initially bare Mo(110), after adsorbing 10.7 F per nm², 0.84 nm² cell
functional: r2SCAN+rVV10
remark: from a provisional projection
mean F-Mo ICOHP for added fluorine bonded to 2 Mo: -2.83 eV
average F–Mo ICOBI of added F atoms coordinated to 2 Mo: 0.31